{"compound": "Sb2S2Te", "space_group": "R-3m, no. 166", "method": "PET-OMat-S+D3(BJ) (machine-learned potential)", "remark": "without LO-TO splitting", "highest phonon wavenumber at q = 0 (without LO–TO splitting) [1/cm]": 233}
{"compound": "PtPd2Ag3", "space_group": "P-3m1, no. 164", "system": "Ag_Pt⁰, 36 atoms per supercell", "method": "DFT (PBEsol)", "DOS near EF (about ±0.4 eV) [states/eV per atom]": 0.619}
{"compound": "BaYF5", "space_group": "C2/c, no. 15", "system": "H_F (2-fold site), 1/20 substitution", "method": "HSE12", "computed widest band gap in the vicinity of the Fermi level [eV]": 7.147, "computed E_gap (HOMO-LUMO) [eV]": 7.147}
{"compound": "CdHg4SeS4", "space_group": "P1, no. 1", "method": "Stillinger-Weber (force field)", "mean atomic volume [Å^3/atom]": 25.6}
{"compound": "CaCu2Si", "space_group": "P63/mmc, no. 194", "method": "hybrid DFT (HSE06)", "remark": "doubtful", "DOS near EF (about ±0.4 eV) [states/eV per atom]": 0.242}
{"compound": "(100)-oriented BaMn2Bi2 surface", "space_group": "I4/mmm, no. 139", "system": "film 9.1 angstroms in thickness", "method": "hybrid DFT (HSE06)", "remark": "not the ground state", "computed E_gap [eV]": 0.00}
{"compound": "KSrRhH6", "space_group": "F-43m, no. 216", "method": "DFT (PBEsol)", "Voigt-Reuss-Hill Poisson ratio ν_VRH": 0.262, "longitudinal sound speed in the polycrystalline material [km/s]": 4.238, "polycrystalline transverse sound velocity [km/s]": 2.405, "Debye temperature derived from elastic moduli [K]": 343.0}
{"compound": "(001)-oriented NiV2S4 surface", "space_group": "C2/m, no. 12", "system": "film 15.6 angstroms in thickness", "method": "vdW-DF2", "DOS near EF (about ±0.2 eV) [states/eV per atom]": 0.778}
{"compound": "Ni3In", "space_group": "P63/mmc, no. 194", "system": "Au_Ni, 1/18 substitution", "method": "DFT (PBEsol)", "energy of substitution [eV]": 0.14}
{"compound": "6H-BaRuO3", "system": "Y_Ba (site 1 of 2), 1/6 substitution", "method": "DFT (LDA)", "remark": "doubtful: it includes the strain energy of another functional's geometry", "energy of substitution [eV]": -0.64}
{"compound": "SrTa4O11", "space_group": "P6322, no. 182", "system": "S_O (site 2 of 3), 1/22 substitution", "method": "DFT (r2SCAN)", "energy of substitution [eV]": 4.18}
{"compound": "(001)-oriented GdVO4 surface", "space_group": "I41/a, no. 88", "system": "film 5.6 angstroms in thickness", "method": "PBEsol+SOC", "ionization potential (IP) [eV]": 7.17}
{"compound": "MgHgS2", "system": "thin (010)-oriented layer, around 9 Å in thickness, indices relative to the ordered structure's axes", "method": "hybrid DFT (HSE06)", "computed E_gap [eV]": 2.31}
{"compound": "(001)-oriented TiNi2Cu surface", "space_group": "Pmmn, no. 59", "system": "film 8.7 angstroms in thickness", "method": "hybrid DFT (HSE06)", "work function φ [eV]": 4.15}
{"compound": "(100)-oriented TiMo8 surface", "space_group": "C2/m, no. 12", "system": "film 6.0 angstroms in thickness", "method": "DFT (PBEsol)", "work function φ [eV]": 4.05}
{"compound": "Pt2Te3", "space_group": "R-3c, no. 167", "system": "v_Pt⁰, Te-rich environment, 30 atoms per supercell", "method": "DFT (r2SCAN)", "energy of formation [eV]": -0.17}